DFT results

compound; symmetry; case; method; remark; result
PdCo₃Si₄; #146; -; vdW-DF; -; average DOS within approximately ±0.2 eV of the Fermi level 0.431 states/eV per atom
MoB₂; #59; -; TM; -; average DOS within approximately ±0.2 eV of the Fermi level 0.195 states/eV per atom
ScCuMnGe2; I-4m2; -; DFT-PBEsol; -; "average DOS within approximately ±0.2 eV of the Fermi level 0.603 states/eV per atom; DOS spin polarization near E_F -12.82 %; Voigt–Reuss–Hill shear modulus 45.48 GPa; modulus of elasticity (Hill average) 120.2 GPa; elastic constant C11 149.1 GPa; elastic constant C12 84.30 GPa"
WVS3Se; P3m1; +1.5% biaxial strain in the (0001) plane; DFT (LDA); -; "average DOS within approximately ±0.2 eV of the Fermi level 0.409 states/eV per atom; DOS spin polarization near E_F -41.46 %; maximum local spin moment 0.556 μB"
LaPd₄Zn; #216; -; N12; -; average DOS within approximately ±0.2 eV of the Fermi level 0.420 states/eV per atom
orthorhombic WP; -; -; r²SCAN-L; -; average DOS within approximately ±0.2 eV of the Fermi level 0.426 states/eV per atom
Mn₂RuSi; #216; -; DFT-PBEsol; doubtful; "average DOS within approximately ±0.2 eV of the Fermi level 0.311 states/eV per atom; average v_F 2.387 10⁵ m/s; DOS spin polarization near E_F 79.04 %; maximum local spin moment 2.513 μB"
CuAg8; I4/mmm; -; r²SCAN+rVV10; doubtful; average DOS within approximately ±0.2 eV of the Fermi level 0.240 states/eV per atom
Ba₂SrRuSe₆; #148; -; AM05; -; "average DOS within approximately ±0.2 eV of the Fermi level 0.874 states/eV per atom; DOS spin polarization near E_F 13.80 %; maximum local spin moment 1.083 μB"
PtMn; #166; -; DFT (LDA); "not the ground state; doubtful"; "average DOS within approximately ±0.2 eV of the Fermi level 1.261 states/eV per atom; average v_F 3.327 10⁵ m/s"
Ru₂Rh; #15; -; r²SCAN+rVV10; -; average DOS within approximately ±0.2 eV of the Fermi level 0.838 states/eV per atom
MgTi₅; #187; -; optB88-vdW; -; average DOS within approximately ±0.2 eV of the Fermi level 1.053 states/eV per atom
Zr2SSe2Te; Pm; +0.8% uniaxial strain along [001]; BEEF-vdW; -; "average DOS within approximately ±0.2 eV of the Fermi level 0.102 states/eV per atom; strain energy 0.458 meV per atom; σ (uniaxial, tension positive) 0.669 GPa"
La₂Pd₂SnAs; #187; at a pressure of 2 GPa; r²SCAN+SOC; -; average DOS within approximately ±0.2 eV of the Fermi level 0.474 states/eV per atom
RhAl₃; #194; keeping the CoAl₃ lattice; DFT-r2SCAN; -; average DOS within approximately ±0.2 eV of the Fermi level 0.160 states/eV per atom
ZrPb; Cmcm; -; rev-vdW-DF2; -; average DOS within approximately ±0.2 eV of the Fermi level 0.576 states/eV per atom